- orthorhombic BaNi2P4 [#66], (0 1 3) face, treated as non-magnetic: GGA-PBEsol surface energy 0.80 J/m²
- CsBe4P3 [P4/mmm]: r2SCAN meta-GGA shear modulus 45 GPa, Young's modulus 106 GPa